First-principles data

| Compound | Symmetry | System | Method | Remark | Result |
|---|---|---|---|---|---|
| Hf<sub>2</sub>ZrNbS<sub>8</sub> | Pm | nanosheet, 1 layer | rev-vdW-DF2 | doubtful: it includes the strain energy of another functional's geometry | E<sub>form</sub> -1.49 eV atom⁻¹ |
| magnesium dicarbide | - | film with its surfaces parallel to the (110) planes, about 14 Å thick, with Ge for the outermost C | PBEsol | - | computed E<sub>g</sub> (direct) 1.775 eV |